r²SCAN+rVV10 run on ZrO2 in the tetragonal P42/nmc phase with 1.56% anion-site C substitution and compensating vacancies on 1.56% of the O sites, Zr32CO62 cell at its equilibrium lattice parameters finished: effective coordination number of Zr = 6.7, mean bond length of Zr = 2.160 Å, effective coordination number of O = 3.4, mean bond length of O = 2.160 Å, effective coordination number of C = 4.0, mean bond length of C = 2.161 Å
r²SCAN+rVV10 run on antipolar orthorhombic (Pbca) ZrO2 with S on 1.56% of the anion sites, Zr32O63S cell at its equilibrium lattice parameters finished: effective coordination number of Zr = 6.8, mean bond length of Zr = 2.154 Å, effective coordination number of O = 3.4, mean bond length of O = 2.150 Å, effective coordination number of S = 3.3, mean bond length of S = 2.458 Å